Calculated properties

Calculations on La4AgAu3 in Pmm2 with DFT-r2SCAN yield an elastic constant (C44) of 26.2 GPa, an elastic constant (C55) of 2.9 GPa and an elastic constant (C66) of 26.3 GPa.
With DFT-r2SCAN, we obtain for BaPd5Si2 in Immm an elastic constant (C11) of 143 GPa, an elastic constant (C12) of 79.5 GPa, an elastic constant (C13) of 60.2 GPa, an elastic constant (C22) of 204 GPa, an elastic constant (C23) of 71.5 GPa and an elastic constant (C33) of 118 GPa.
Calculations on BaTa2F12 in P1 with DFT-r2SCAN yield an elastic constant (C11) of 26.1 GPa, an elastic constant (C12) of 14.6 GPa, an elastic constant (C13) of 13.7 GPa, an elastic constant (C22) of 26.6 GPa, an elastic constant (C23) of 17.6 GPa and an elastic constant (C33) of 50.0 GPa.
Calculations on TiVGaN (titanium vanadium gallium nitride) in P-3m1 with DFT-r2SCAN yield an elastic constant (C11) of 323 GPa, an elastic constant (C12) of 81.2 GPa, an elastic constant (C13) of 129 GPa, an elastic constant (C33) of 322 GPa, an elastic constant (C44) of 144 GPa and an elastic constant (C14) of -4.1 GPa.
With DFT-r2SCAN, we obtain for MnPdS$_4$ (manganese palladium sulfide) in Imma an elastic constant (C11) of 96.7 GPa, an elastic constant (C12) of 22.0 GPa, an elastic constant (C13) of 32.3 GPa, an elastic constant (C22) of 87.7 GPa, an elastic constant (C23) of 42.4 GPa and an elastic constant (C33) of 74.8 GPa.
Calculations on intermetallic La$_4$Ru$_2$Pd in Fdd2 with DFT-r2SCAN yield an elastic constant (C44) of 13.9 GPa, an elastic constant (C55) of 15.9 GPa and an elastic constant (C66) of 27.9 GPa.
Calculations on SrHfS3 in C2/m with DFT-r2SCAN yield an elastic constant (C46) of 0.1 GPa.
With r2SCAN+rVV10, we obtain for Ba3AlBi3 in Cmce an elastic constant (C44) of 13.3 GPa, an elastic constant (C55) of 10.3 GPa and an elastic constant (C66) of 13.4 GPa.
Calculations on Mg$_7$Mn$_5$O$_{12}$ (magnesium manganese oxide) in P3m1 with r2SCAN+U yield an elastic constant (C11) of 301 GPa, an elastic constant (C12) of 91.9 GPa, an elastic constant (C13) of 87.7 GPa, an elastic constant (C33) of 333 GPa, an elastic constant (C44) of 89.2 GPa and an elastic constant (C14) of -14.9 GPa.
With DFT-r2SCAN, we obtain for Ti4Sb in Imma an elastic constant (C11) of 208 GPa, an elastic constant (C12) of 63.6 GPa, an elastic constant (C13) of 78.7 GPa, an elastic constant (C22) of 242 GPa, an elastic constant (C23) of 36.0 GPa and an elastic constant (C33) of 223 GPa.
Calculations on Mn$_3$B (manganese boride) in I-4 with DFT-r2SCAN yield an elastic constant (C11) of 257 GPa, an elastic constant (C12) of 101 GPa, an elastic constant (C13) of 49.8 GPa, an elastic constant (C33) of 285 GPa, an elastic constant (C44) of 131 GPa and an elastic constant (C66) of 145 GPa.
With r2SCAN+U, we obtain for MgTi$_2$O$_4$ (magnesium titanium oxide) in P1 an elastic constant (C11) of 252 GPa, an elastic constant (C12) of 97.2 GPa, an elastic constant (C13) of 132 GPa, an elastic constant (C22) of 272 GPa, an elastic constant (C23) of 135 GPa and an elastic constant (C33) of 259 GPa.
With DFT-r2SCAN, we obtain for KAsO$_3$ (potassium metaarsenate) in P-1 an elastic constant (C24) of 0.1 GPa, an elastic constant (C25) of 1.5 GPa, an elastic constant (C26) of -1.9 GPa, an elastic constant (C34) of -1.4 GPa, an elastic constant (C35) of 2.0 GPa and an elastic constant (C36) of 0.6 GPa.
Calculations on Sr2LaCoMnO7 in Cm with r2SCAN+U yield an elastic constant (C46) of -0.8 GPa.
Calculations on TlZrF$_5$ (thallium zirconium fluoride) in P2$_1$/c with DFT-r2SCAN yield an elastic constant (C11) of 52.5 GPa, an elastic constant (C12) of 25.4 GPa, an elastic constant (C13) of 44.9 GPa, an elastic constant (C22) of 114 GPa, an elastic constant (C23) of 39.5 GPa and an elastic constant (C33) of 95.9 GPa.
Calculations on Sr2AuIn3 in Cm with DFT-r2SCAN yield an elastic constant (C44) of 29.5 GPa, an elastic constant (C55) of 22.8 GPa, an elastic constant (C66) of 28.8 GPa, an elastic constant (C15) of 1.8 GPa, an elastic constant (C25) of 8.0 GPa and an elastic constant (C35) of -0.6 GPa.